Calculated properties

Formula & Method & Remark & Shortest N-N distance [Å] & Shortest N-Ta distance [Å] & Shortest Ta-Ta distance [Å] \\
\hline
Σ7 (41-50) twin boundary in WC-type TaN & r2SCAN meta-GGA & a lower structure may exist & 2.60 & 2.01 & 2.76 \\